Calculated properties

We ran r2SCAN on HSE06 geometries on a complex of aluminum-site zinc and nitrogen-site sulfur in 2H-AlN (charge +1, spin 1/2, about Cs symmetry, nucleus: N with 3 Al at 1.85 to 1.89 Å and 1 Zn at 1.91 Å, 3.36 Å from the atom with the most spin, mean of 2 alike) (remark: in a test radical the isotropic part was over 25% off the all-electron value) and found that its a_iso(¹⁴N) is 2.89 MHz and its dipolar hyperfine coupling T of ¹⁴N (A∥ = A_iso + 2T) is 3.41 MHz.

When Si on B's site next to Si on B's site in h-BN in P63/mmc (at the measured lattice, charge +1, spin 1/2, about C1 symmetry, nucleus: N with 3 B at 1.44 to 1.45 Å, 3.77 Å from the atom with the most spin) is calculated with PBEsol on HSE06 geometries, the a_iso(¹⁴N) is 2.09 MHz, the dipolar hyperfine coupling T of ¹⁴N (A∥ = A_iso + 2T) is 0.36 MHz, the ¹⁴N quadrupole coupling constant e²qQ/h is 0.21 MHz and the spin density integrated over the atom's Voronoi cell is 0.010 electrons.

We ran PBEsol on HSE06 geometries on a complex of oxygen-site nitrogen and zirconium-site magnesium in monoclinic ZrO2 (charge 0, spin 1/2, on the O site with 3 Zr at a mean 2.09 Å, about C1 symmetry, nucleus: N with 1 O at 1.37 Å, 2 Zr at 2.24 to 2.26 Å and 1 Mg at 2.39 Å, part of the defect and with the most spin) and found that its a_iso(¹⁴N) is 18.5 MHz, its dipolar hyperfine coupling T of ¹⁴N (A∥ = A_iso + 2T) is 31.7 MHz, its ¹⁴N quadrupole coupling constant e²qQ/h is -6.01 MHz and its spin density integrated over the atom's Voronoi cell is 0.629 electrons.

When gallium-site chromium in wurtzite GaN in P6_3mc, #186 (charge -1, spin 2, about C3v symmetry, nucleus: N with 3 Ga at 1.89 to 1.91 Å and 1 Cr at 2.10 Å, 2.1 Å from the atom with the most spin, mean of 3 alike) is calculated with HSE06, the a_iso(¹⁴N) is -0.15 MHz, the dipolar hyperfine coupling T of ¹⁴N (A∥ = A_iso + 2T) is -0.33 MHz, the ¹⁴N quadrupole coupling constant e²qQ/h is -1.67 MHz, the asymmetry of the EFG tensor is 0.24 and the spin density integrated over the atom's Voronoi cell is 0.047 electrons.

We ran r2SCAN on HSE06 geometries on P on Si's site next to Ti on Si's site in beta-Si3N4 in P63/m (charge -2, spin 1/2, about C1 symmetry, nucleus: N with 1 P at 1.66 Å, 1 Si at 1.69 Å and 1 Ti at 1.94 Å, 1.94 Å from the atom with the most spin) (remark: in a test radical the isotropic part was over 25% off the all-electron value) and found that its a_iso(¹⁴N) is -2.99 MHz and its dipolar hyperfine coupling T of ¹⁴N (A∥ = A_iso + 2T) is -0.66 MHz.

We ran HSE06 on a complex of oxygen-site nitrogen and oxygen-site nitrogen in ordered Hf0.5Zr0.5O2 in Pc, #7 (polar orthorhombic phase, Hf and Zr in alternate (001) planes, charge -1, spin 1/2, on the O site with 2 Hf and 1 Zr at a mean 2.11 Å and the O site with 2 Hf and 2 Zr at a mean 2.19 Å, about C1 symmetry, nucleus: N with 2 Zr at 2.09 to 2.20 Å and 2 Hf at 2.11 to 2.18 Å, part of the defect, 2.84 Å from the atom with the most spin) (remark: this charge is never the stable one) and found that its a_iso(¹⁴N) is 6.28 MHz, its dipolar hyperfine coupling T of ¹⁴N (A∥ = A_iso + 2T) is 3.43 MHz, its ¹⁴N quadrupole coupling constant e²qQ/h is -0.99 MHz, its asymmetry of the EFG tensor is 0.72, its spin density integrated over the atom's Voronoi cell is 0.063 electrons and its atomic s spin population ρ_s (PAW sphere) is 0.003 electrons.